DFT results

[r2SCAN+rVV10//rev-vdW-DF2] formation of Hhfac* and HCOO* from hfac* and HCOOH* on Rh(100), Hhfac: hexafluoroacetylacetone (enol), hfac: hexafluoroacetylacetonate (remark: not checked against measurements): reaction energy (each species adsorbed separately) = -0.77 eV
[RPBE//r2SCAN+rVV10] clean platinum (111) surface, reaction NMe2* + H* → HNMe2 (ligand's removal by adsorbed hydrogen; following HNMe2 → NMe2* + H*), 1.07 nm² supercell (remark: not checked against measurements; its electronic state is in doubt): reaction energy (to the separated products) = -0.49 eV, reaction energy (to the adsorbed products, before desorption) = -0.92 eV, desorption energy of the gaseous product = 0.43 eV
[rev-vdW-DF2] the reaction CH3CH(CH3)NH2* → CH3CH(CH3)NH* + H* on Al/Cu-terminated η2-CuAl(001) (axes b < c < a) (remark: not checked against measurements): reaction energy (each species adsorbed separately) = -0.24 eV
[rev-vdW-DF2] CH2N(a) → HCN(a) + H(a) on RuAl(110)-Al/Ru (remark: not checked against measurements): reaction energy (each species adsorbed separately) = -0.28 eV
[optB88-vdW//rev-vdW-DF2] reaction Ir(hfac)* → Ir* + hfac* on Ir(100), hfac: hexafluoroacetylacetonate (remark: this method puts whole depositions too far uphill): reaction energy (each species adsorbed separately) = -0.18 eV
[RPBE//r2SCAN+rVV10] Si(110), with one H on each top Si atom, etch step F(g) → F (on the site's neighbour Si), with the surface's Si-Si (the named bond) parted (the first reaction of F• near the Si-Si chain bond of (*Si)(*SiH)SiF2; once the site has reacted with 1 HF), 1.25 nm² cell (remark: not checked against measurements): reaction energy (from the separated reactants to the product) = -2.99 eV
[rev-vdW-DF2] surface reaction SiH3Br(a) → SiH3(a) + Br(a) on the Si termination of HfSi(210) (unit cell axes b < c < a) (remark: not checked against measurements): reaction energy (each species adsorbed separately) = -0.34 eV
[rev-vdW-DF2] reaction Ru(CH3NC(CH3)NCH2)(Me-amd)* → Ru(Me-amd)* + CH3NC(CH3)NCH2* on Ru(10-15), Me-amd: N,N'-dimethylacetamidinate (remark: this method puts whole depositions too far uphill): reaction energy (each species adsorbed separately) = -0.38 eV